DFT results

[DFT (r2SCAN)] MnNi6Al intermetallic [P4/mmm]: width of the energy range where the principal components of Re ε differ in sign = 0.00 eV, mean interband ε″ (800–2500 nm) = 34